Calculated properties

monoclinic NiAuAs<sub>4</sub> (P2<sub>1</sub>/c, No. 14) was studied in r²SCAN, where its modulus of the gold nuclear quadrupole coupling e²Qq/h equals 38.9 MHz and its highest zero-field quadrupole resonance frequency of the Au nuclei equals 19.8 MHz.
LaIrZn2 (R3m) was studied in r²SCAN, where its modulus of the iridium nuclear quadrupole coupling e²Qq/h equals 506 MHz and its highest zero-field quadrupole resonance frequency of the Ir nuclei equals 253 MHz.
Within r²SCAN, monoclinic LiHgNpO<sub>5</sub> (C2/c, No. 15) is found to have a modulus of the mercury nuclear quadrupole coupling e²Qq/h of 565 MHz and a highest zero-field quadrupole resonance frequency of the Hg nuclei of 287 MHz.
tetragonal Cs<sub>2</sub>HgSiTe<sub>4</sub> (I-42m, No. 121) was studied in r2SCAN+rVV10, where its modulus of the mercury nuclear quadrupole coupling e²Qq/h equals 94.3 MHz and its highest zero-field quadrupole resonance frequency of the Hg nuclei equals 47.1 MHz.